According to HSE06@PBE, BGaK₂O₄ (space group F4̄3m, cubic) has a theoretical band gap of 5.24 eV.
At the MACE-MPA-0 (machine-learned potential) level, AgCu₃In₂ (space group Amm2, orthorhombic) shows a volume of 16.4 Å³/atom.